DFT results

TiNbSi4 (space group Amm2); PBE; cell length a: 3.594 angstrom; unit cell dimension b: 3.552 angstrom; length of lattice vector c: 13.80 angstrom
Al7Pt3 (space group Im-3m, cubic); LDA; cell length a: 8.681 angstrom
spinel Ga2CdO4; PBE; cell length a: 8.737 angstrom [experiment: a = 8.59 Å (spinel)]
Cu2Ni (space group Fm-3m, cubic); r²SCAN; cell length a: 5.406 angstrom; calculated density: 7.812 g/cm3; average nearest-neighbor distance ⟨d_NN⟩: 2.341 angstrom; minimum distance between any two atoms: 2.341 angstrom
ordered In0.75Ga0.25Se0.5S0.5 (space group P3m1, trigonal); PBE+D3(BJ); cell length a: 3.888 angstrom; length of lattice vector c: 16.20 angstrom
AuSb2 (space group Pa-3, cubic); r²SCAN; cell length a: 6.733 angstrom [experiment: a = 6.65 Å (C2 (pyrite type), diffraction)]
A15 Cr3Si, chromium-site niobium (Nb_Cr), doped with 4.17% niobium; PBEsol; cell length a: 4.495 angstrom; mean distance between the dopant and its 14 nearest neighbours: 2.652 angstrom; relative change in volume per atom: 1.991 %
NiPdSi (space group P-62m, hexagonal), palladium-site platinum (Pt_Pd), doped with 11.1% platinum; LDA; cell length a: 6.010 angstrom; length of lattice vector c: 3.454 angstrom; mean distance between the dopant and its 11 nearest neighbours: 2.611 angstrom; relative change in volume per atom: 0.243 %
Au5Pd5La2 (space group P-3m1, trigonal), lanthanum-site yttrium (Y_La), 1 of 6 replaced; PBE; cell length a: 5.486 angstrom; length of lattice vector c: 9.221 angstrom; mean distance between the dopant and its 19 nearest neighbours: 3.473 angstrom; relative change in volume per atom: -0.780 %
ReVB4 (space group P-6m2, hexagonal); PBEsol; cell length a: 2.853 angstrom; length of lattice vector c: 7.505 angstrom
Cd3HgTe4 (space group Cm); PBEsol; cell length a: 17.02 angstrom; unit cell dimension b: 4.594 angstrom; length of lattice vector c: 7.942 angstrom; calculated density: 6.336 g/cm3; average nearest-neighbor distance ⟨d_NN⟩: 2.812 angstrom; conventional unit cell angle β: 117.8 °
HfZn2O4 (space group Fd-3m, cubic); PBE; cell length a: 8.771 angstrom